Computed values

r2SCAN+rVV10 and PBEsol+U run on CsHoCoSe3 (space group Cmcm) finished: vibrational frequency with the highest IR intensity = 136 cm-1, intensity of the strongest IR band = 257 km/mol, sum of IR intensities = 958 km/mol, highest polar LO phonon frequency = 255 cm-1
r2SCAN run on ZrTiN (space group Pmmn) finished: energy of the highest-frequency phonon mode = 78 meV
r2SCAN+rVV10 and r2SCAN run on dicesium trisulfide (Cs2S3) (space group Cmc21) finished: single-crystal elastic constant C11 = 23.6 GPa, single-crystal elastic constant C12 = 15.3 GPa, single-crystal elastic constant C13 = 10.4 GPa, single-crystal elastic constant C22 = 24.0 GPa, single-crystal elastic constant C23 = 11.2 GPa, single-crystal elastic constant C33 = 20.2 GPa
r2SCAN with spin–orbit coupling run on Ba3SnO4 (space group Pmn21), p-type carriers finished: highest power factor normalised by the relaxation time at 300 K = 7.3 ×10¹⁰ W/(m K² s), highest power factor normalised by the relaxation time at 600 K = 20 ×10¹⁰ W/(m K² s), highest power factor normalised by the relaxation time at 900 K = 33 ×10¹⁰ W/(m K² s)